DFT results

Calculations on a (11-20) slab of rhombohedral HfMoFe2Sb2 (No. 160) (d_slab = 8.4 Å) with PET-OMat-S (machine-learned potential) yield a surface energy γ of 1.6 J/m^2.
With r²SCAN+rVV10, we obtain for a (11-20) slab of trigonal GaAl2Sb3 (No. 156) (d_slab = 8.7 Å) (remark: doubtful: it includes the strain energy of another functional's geometry) a surface energy γ of 0.7 J/m^2.
With PBE, we obtain for a (001) slab of tetragonal HfZr2N3 (No. 139) (d_slab = 13.8 Å) a surface energy γ of 1.5 J/m^2.
With MACE-MPA-0 (machine-learned potential), we obtain for a (11-20) slab of rhombohedral InScZnO4 (No. 160) (d_slab = 5.1 Å) a surface energy γ of 1.0 J/m^2.
With PBEsol, we obtain for the (110) surface of zinc-blende AlAs (F-43m) (10.1 Å film) a surface energy γ of 0.8 J/m^2.
Calculations on a (110) slab of tetragonal FeCoPtNi (No. 99) (d_slab = 7.3 Å) with PET-OMat-S (machine-learned potential) yield a surface energy γ of 2.2 J/m^2.
With PBE, we obtain for a (001) slab of monoclinic yttrium niobate (No. 13) (d_slab = 7.9 Å) (remark: doubtful: it includes the strain energy of another functional's geometry) a surface energy γ of 0.8 J/m^2.
With r2SCAN, we obtain for a (0001) slab of hcp iridium (No. 194) (d_slab = 11.1 Å) (remark: doubtful: it includes the strain energy of another functional's geometry) a surface energy γ of 2.3 J/m^2.
Calculations on the (001) surface of RuIr (Pmmn) (14.2 Å film) with MACE-MPA-0 (machine-learned potential) yield a surface energy γ of 3.5 J/m^2.
With PBEsol, we obtain for a (11-20) slab of rhombohedral Ti2CN (No. 166) (d_slab = 6.0 Å) (remark: doubtful: it includes the strain energy of another functional's geometry) a surface energy γ of 3.7 J/m^2.
Calculations on a (100) slab of orthorhombic hafnium oxide (No. 29) (d_slab = 5.3 Å) with PET-OMAD-S (machine-learned potential) (remark: doubtful: the cells may differ in a second way, such as a distortion that only some of them made, so their differences needn't come from the stated change) yield a surface energy γ of 1.3 J/m^2.
With PBE+D2, we obtain for the (110) surface of zinc-blende InSb (F-43m) (11.4 Å film) (remark: doubtful: it includes the strain energy of another functional's geometry) a surface energy γ of 0.5 J/m^2.
With PBEsol, we obtain for a (100) slab of orthorhombic PtPdGeSi (No. 31) (d_slab = 7.2 Å) a surface energy γ of 1.5 J/m^2.
With PET-OMAD-S (machine-learned potential), we obtain for a (110) slab of tetragonal W4Mo3 (No. 139) (d_slab = 8.9 Å) a surface energy γ of 3.3 J/m^2.
With MACE-MPA-0 (machine-learned potential), we obtain for a (11-20) slab of HT-lithium cobalt oxide (d_slab = 7.0 Å) a surface energy γ of 1.4 J/m^2.
Calculations on the (010) surface of Ca2SnO4 (Pbam) (4.8 Å film) with PBE+D3(BJ) (remark: doubtful: it includes the strain energy of another functional's geometry) yield a surface energy γ of 1.7 J/m^2.